Simulation summary

PBEsol gives La2Fe2CSi2 in #12 a volume of 17.1 Å³/atom.
r2SCAN gives InAlAsSb in R3m a volume of 28.9 Å³/atom.